WMoSe₄ (space group Cm) / rVV10 (remark: without LO-TO splitting) / highest zone-center phonon frequency: 317 cm-1